Calculated properties

KYC8O8 in P4/mcc by r²SCAN → field gradient Vzz (C) 3.83 ×10²¹ V/m², field gradient's asymmetry (C) 0.51, field gradient Vzz (O) -13.4 ×10²¹ V/m², field gradient's asymmetry (O) 0.63, quadrupole coupling size (O) 8.32 MHz, highest NQR line (O) 2.34 MHz
Rb3Na2ScF9 in P-3m1 by r²SCAN → field gradient Vzz (Na) -0.21 ×10²¹ V/m², field gradient's asymmetry (Na) 0.00, quadrupole coupling size (Na) 0.537 MHz, highest NQR line (Na) 0.268 MHz, field gradient Vzz (Sc) -0.19 ×10²¹ V/m², field gradient's asymmetry (Sc) 0.00
InLa₂CaO in P4/mmm, #123 by r²SCAN+rVV10 → field gradient Vzz (Ca) -2.08 ×10²¹ V/m², field gradient's asymmetry (Ca) 0.00, quadrupole coupling size (Ca) 2.05 MHz, highest NQR line (Ca) 0.439 MHz, field gradient Vzz (La) -8.25 ×10²¹ V/m², field gradient's asymmetry (La) 0.20
SrZn(AsO4)(OH) in P212121 by r²SCAN → field gradient Vzz (As) 2.47 ×10²¹ V/m², field gradient's asymmetry (As) 0.85, quadrupole coupling size (As) 18.6 MHz, highest NQR line (As) 10.4 MHz
Zn₈Pt₂Mn in Immm, #71 by r²SCAN → field gradient Vzz (Mn) 2.40 ×10²¹ V/m², field gradient's asymmetry (Mn) 0.87, quadrupole coupling size (Mn) 19.2 MHz, highest NQR line (Mn) 5.18 MHz
IrSrSi in Cmce, #64 by r²SCAN → field gradient Vzz (Sr) -4.43 ×10²¹ V/m², field gradient's asymmetry (Sr) 0.44, quadrupole coupling size (Sr) 32.6 MHz, highest NQR line (Sr) 5.35 MHz, field gradient Vzz (Si) -7.07 ×10²¹ V/m², field gradient's asymmetry (Si) 0.95
SrRhIn2Al2 in Pmma by r²SCAN → field gradient Vzz (In) 6.12 ×10²¹ V/m², field gradient's asymmetry (In) 0.22, quadrupole coupling size (In) 114 MHz, highest NQR line (In) 19.0 MHz
GaPt₄Sc₂Si in Amm2, #38 by r²SCAN → field gradient Vzz (Ga) -4.53 ×10²¹ V/m², field gradient's asymmetry (Ga) 0.79, quadrupole coupling size (Ga) 18.7 MHz, highest NQR line (Ga) 10.3 MHz, field gradient Vzz (Si) 1.59 ×10²¹ V/m², field gradient's asymmetry (Si) 0.77